According to r²SCAN, Li6AsS5I [Cc] has a refractive index with the optical electric field at polar angle 67° from the z-axis and azimuthal angle 0° from the x-axis of 1.987, a refractive index with the optical electric field at polar angle 23° from the z-axis and azimuthal angle 180° from the x-axis of 1.993 and a refractive index n_b (E ∥ b) of 2.008.
According to r2SCAN+rVV10, AuCuF5 [C2/c] (remark: without LO-TO splitting) has a highest optical phonon frequency at Γ of 593 cm⁻¹.